| Crystal | Space group | System | Method | Remark | Result |
|---|---|---|---|---|---|
| BaGe | Cmcm | r2SCAN structure, axes c < a < b | r²SCAN | - | ρλ along the a axis at constant λ 74.5 ×10⁻¹⁶ Ω m²; ρ₀λ product along b (constant mean free path approximation) 230 ×10⁻¹⁶ Ω m²; resistivity–mean free path product for transport along c, constant-λ approximation 43.2 ×10⁻¹⁶ Ω m²; constant-mean-free-path ρλ (harmonic mean over the three principal axes) 73.3 ×10⁻¹⁶ Ω m² |
| hexagonal Laves phase ReBe₂ | - | - | HSE06 | not checked against measurements | ρλ along the a axis at constant λ 10.9 ×10⁻¹⁶ Ω m²; resistivity–mean free path product for transport along c, constant-λ approximation 7.51 ×10⁻¹⁶ Ω m²; product of bulk resistivity and electron mean free path, averaged over current directions, with constant mean free path 9.48 ×10⁻¹⁶ Ω m² |
| La4MgIr | F-43m | r2SCAN structure | r²SCAN | - | ρ₀λ figure of merit in the constant-mean-free-path approximation 44.6 ×10⁻¹⁶ Ω m² |
| Heusler Ni₂CuSb | - | r2SCAN structure | r²SCAN+SOC | the lattice has imaginary phonons at 295 K in one or more functionals | ρ₀λ figure of merit in the constant-mean-free-path approximation 7.62 ×10⁻¹⁶ Ω m² |